Calculated properties

[DFT-PBEsol] PbS [P21/m]: lowest optical phonon frequency at Γ (imaginary shown as negative) = 33.38 cm⁻¹
[HSE12s] LaAgMgGa4 [P4/mmm, No. 123] (remark: without LO-TO splitting): highest optical phonon frequency at Γ = 227 cm⁻¹
[DFT-HSE06] Nb6RuAu [Pm-3, No. 200]: polycrystalline Poisson's ratio ν (Hill average) = 0.312, longitudinal wave velocity of the polycrystalline aggregate = 5.770 km/s, polycrystalline transverse sound velocity = 3.017 km/s, ΘD (elastic) = 389.9 K
[DFT-r2SCAN] GaGe3C3N [Pm, No. 6], at the lattice parameters of GaSi3C3N: computed direct band gap = 3.364 eV
[rMS-RPBEl] RbSnAs [R3m, No. 160]: directionally averaged hole effective mass (harmonic mean) = 0.362 m_e
[DFT-PBEsol] MgZnCd5Te7 [Cm, No. 8], at p = 1 GPa: lowest optical phonon frequency at Γ (imaginary shown as negative) = 22.37 cm⁻¹
[DFT-r2SCAN] Ni5Cu [P4/mmm, No. 123] (remark: without LO-TO splitting): highest optical phonon frequency at Γ = 297 cm⁻¹
[MACE-MPA-0 (machine-learned potential)] Ba2MgInAu4Zn4 [C2/m, No. 12]: B0 = 48 GPa
[SOGGA] Ba2ScAsO6 [Fm-3m, No. 225] (remark: without LO-TO splitting): highest optical phonon frequency at Γ = 726 cm⁻¹
[DFT-PBEsol] Ca4TiN4 [P-1, No. 2]: formation energy = -1.26 eV atom⁻¹
[DFT-PBEsol] BeZn3S4 [P-4m2, No. 115]: lowest optical phonon frequency at Γ (imaginary shown as negative) = 80.59 cm⁻¹, one-third of the trace of the high-frequency dielectric tensor = 5.918, directionally averaged long-wavelength refractive index = 2.433, birefringence n∥ − n⊥ relative to the optic axis = 0.016
[DFT-PBEsol] MgZnBe2Se4 [I-4, No. 82]: formation energy = -0.84 eV atom⁻¹
[r2SCAN+D3(BJ)] CsLi2SbBr6 [R-3, No. 148] (remark: without LO-TO splitting): highest optical phonon frequency at Γ = 267 cm⁻¹
[EAM (force field)] Ti2PtPd [Cmmm, No. 65]: B0 = 147 GPa
[r2SCAN+rVV10+SOC] ZnPb3S3Se [R3m] (remark: doubtful: the gap is so narrow that the bands may be inverted): directionally averaged hole effective mass (harmonic mean) = 0.343 m_e
[DFT-PBEsol] Co2NiAl [P4/mmm]: D(E) averaged from about 0.2 eV below to about 0.2 eV above EF = 1.227 states/eV per atom, average band velocity magnitude at EF = 1.833 10⁵ m/s, spin polarization P close to the Fermi level = -72.71 %, largest atomic spin magnetic moment = 1.328 Bohr magnetons
[DFT-PBEsol] Ru3Ge2 [P-3m1, No. 164]: D(E) averaged from about 0.2 eV below to about 0.2 eV above EF = 1.214 states/eV per atom, polarization-averaged intraband plasma energy = 6.276 eV, Drude plasma frequency for light polarized in the basal plane = 6.620 eV, c-axis unscreened plasma energy = 5.524 eV, mean ρ0 × λ over crystal directions = 5.915 10⁻¹⁶ Ω m², ρ0λ within the basal plane = 5.417 10⁻¹⁶ Ω m²
[RPA@PBEsol] Co2NiFe3 [C2/m, No. 12] (remark: doubtful: it includes the strain energy of another functional's geometry): mixing enthalpy with respect to P4/mmm NiFe and P4/mmm CoFe = 60.86 meV atom⁻¹
[DFT-PBEsol] Ag3WO3F3 [R3, No. 146] (remark: without LO-TO splitting): highest optical phonon frequency at Γ = 851 cm⁻¹
[MGGAC] Ca3SbBr2Cl [P4/mmm, No. 123]: directionally averaged hole effective mass (harmonic mean) = 0.450 m_e
[PET-MAD-S 1.6 (machine-learned potential)] NbWTiC3 [Amm2, No. 38] (remark: without LO-TO splitting): highest optical phonon frequency at Γ = 637 cm⁻¹
[PET-OMat-S (machine-learned potential)] Al2TeS [R3m, No. 160] (remark: doubtful: it relaxed to a cell whose proportions differ from the given one's by over 8%): GH = 11.12 GPa, Hill-averaged Young's modulus = 27.39 GPa, elastic modulus C11 = 70.63 GPa, elastic modulus C12 = 19.99 GPa, elastic modulus C13 = 11.63 GPa, elastic modulus C33 = 8.22 GPa
[r2SCAN+SOC] RbLiHgF6 [P312, No. 149]: formation energy = -1.93 eV atom⁻¹
[PET-MAD-S 1.6 (machine-learned potential)] Sn3C2Ge [Cm, No. 8]: average volume per atom = 19.5 Å³/atom